Computed values

MACE-MPA-0 (machine-learned potential) gives Co5Al2In in I4/mmm a bulk modulus of 169 GPa.

PET-OMat-S (machine-learned potential) gives Ag2SnS2Se in Cmc21 a bulk modulus of 45 GPa.

DFT-PBEsol gives orthorhombic MoAlO4 in Cmmm a bulk modulus of 244 GPa.

DFT-PBEsol predicts that half-Heusler TiRhBi has a bulk modulus of 139 GPa.

DFT-PBEsol gives Zr4PdAg3 in P4/mmm a bulk modulus of 122 GPa.

rVV10 gives triclinic Sr4Br3ClI4 in P1 a bulk modulus of 14 GPa.

DFT-PBEsol gives cubic ScAgIn2 in Fm-3m a bulk modulus of 70 GPa.

PET-MAD-S 1.6 (machine-learned potential) predicts that tetragonal Hf4RhCu in P4/mmm has a bulk modulus of 121 GPa.

DFT-PBEsol predicts that InAl4N2P3 in R3m has a bulk modulus of 103 GPa.

DFT (r2SCAN) predicts that orthorhombic TiGe3O8 in C222 has a bulk modulus of 197 GPa.

DFT-PBEsol gives Ca3IrAl3Si2 in P-62m a bulk modulus of 81 GPa.

hybrid DFT (HSE06) predicts that cubic LaYGaZn in F-43m has a bulk modulus of 58 GPa.

DFT-PBEsol gives monoclinic K2YBiSe3S in Pm a bulk modulus of 39 GPa.

DFT-PBEsol gives Nb3W5 in Im-3m a bulk modulus of 270 GPa.

MACE-MPA-0+D3(BJ) (machine-learned potential) predicts that LiMgInO3 in Imm2 has a bulk modulus of 132 GPa.

DFT-PBEsol predicts that hexagonal Ti4NiGaC2 in P-6m2 has a bulk modulus of 166 GPa.

DFT (LDA) predicts that monoclinic HfCl2IBr in Pc has a bulk modulus of 17 GPa.

MACE-MPA-0 (machine-learned potential) predicts that orthorhombic K2InGaH4 in Amm2 has a bulk modulus of 18 GPa.

PET-MAD-S 1.6 (machine-learned potential) gives trigonal WIr2Si2 in P-3m1 (remark: doubtful: it relaxed to a cell whose proportions differ from the given one's by over 8%) a bulk modulus of 207 GPa.

DFT-PBEsol gives trigonal HfCo2ZnGe2 in P-3m1 a bulk modulus of 166 GPa.

PET-OMat-S (machine-learned potential) gives rhombohedral AgGePSe in R3m a bulk modulus of 54 GPa.

SevenNet-l3i5 (machine-learned potential) predicts that monoclinic Li2ScRhO4 in P2/m has a bulk modulus of 110 GPa.

PET-MAD-S 1.6 (machine-learned potential) predicts that tetragonal Al3P2Bi in P-4m2 has a bulk modulus of 67 GPa.

PET-OMat-S (machine-learned potential) gives K2Y2Se3S in Cm a bulk modulus of 36 GPa.